First-principles data

surface reaction SiH2F(a) → SiHF(a) + H(a) on the Si termination of hexagonal MoSi2(10-11) by harmonic transition-state theory on RPBE//rev-vdW-DF2 (remark: the surface itself rearranges; a pose with a barely broken bond is lower) => base-10 logarithm of the forward reaction rate constant in s⁻¹ at 200 °C 13.0, base-10 logarithm of the forward reaction rate constant in s⁻¹ at 300 °C 13.1, base-10 logarithm of the forward reaction rate constant in s⁻¹ at 400 °C 13.1
subsurface interstitial H under the Ir(111) surface, the most weakly bound atom of an adsorbed layer of 15.5 H atoms/nm² (9 per cell), with the others left on the surface, most stable site 2.15 to 4.3 Å deep by rev-vdW-DF2 => height h of H above the top atoms of the bare surface -3.37 Å, nearest-neighbor H–Ir distance 1.90 Å, distance from H to its nearest H neighbor in the adlayer 4.66 Å, net Bader charge of H 0.00 e
gas-phase dissociation iPr⁻ → CH3CH + CH3⁻, parent molecule: isopropyl radical by ωB97M-V//ωB97X-D3(BJ) (remark: not checked against measurements; a ground state's spin is unsure; more diffuse functions might bind the anion more; the ion is at best metastable) => ΔE of dissociation at 0 K 3.88 eV
WCl3 adsorbed on Si-terminated tetragonal WSi2(112) by detailed balance with unit sticking on RPBE//rev-vdW-DF2 (remark: the same calculation in rev-vdW-DF2 missed its lab check on binding energies) => log10(k_des/s⁻¹) at 200 °C -22.4, log10(k_des/s⁻¹) at 300 °C -15.4, log10(k_des/s⁻¹) at 400 °C -10.5
the aqueous cleavage of the Si-O bond of Si(OH)2F-OSiH3 (a cluster model of SiO2) by acid hydrolysis with H3O⁺, 6 further explicit waters, etchant at 1 mol/L, associative path by ωB97M-V/C-PCM//B3LYP-D4 (remark: this method missed its lab check; the change with temperature is unreliable; probably too high, as the hydronium must stay beside the bond) => per-bond log10 TST rate (rate in s⁻¹) for 1 M etchant at T = 80 °C -0.8, per-bond log10 TST rate (rate in s⁻¹) for 1 M etchant at T = 160 °C -0.4
reaction Rh(Cp)* → Rh* + (Cp)* on Rh(111) precovered with 7.9 CO per nm², simulation cell of 1.01 nm² in the surface plane by rev-vdW-DF2 (remark: this method puts whole depositions too far uphill) => ΔrE for separately adsorbed species 0.66 eV
rock-salt GaN co-doped with 8.33 at.% Zn and 8.33 at.% Zr (cation basis), zero external stress, random alloy modelled by one Ga40Zn4Zr4N48 SQS by DFT-LDA (remark: not checked against measurements) => unit-cell edge length a 4.233 Å
reaction cyclo[CH(CH(CH3)2)CH2CH2CH(CH3)CH2CH2]* → cyclo[C(CH(CH3)2)CH2CH2CH(CH3)CH2CH2]* + H* on Ru(10-15) by optB88-vdW//rev-vdW-DF2 (remark: not checked against measurements) => ΔrE for separately adsorbed species -0.07 eV